Calculations on a surface C atom (bonded to 3 Si, and to C of the adsorbate; level with the adsorbate-free surface's top heavy atom) beside intact adsorbed acetylacetone (enol) on bare 4H-SiC(11-20) (coverage 0.93 per nm²) with r2SCAN+rVV10 (remark: at best metastable, as a reacted form is lower) yield a smallest bonded C–Si distance of 1.83 Å, a C-Si bond length (max) of 1.90 Å and a length of the C–C bond to the adsorbate of 1.62 Å.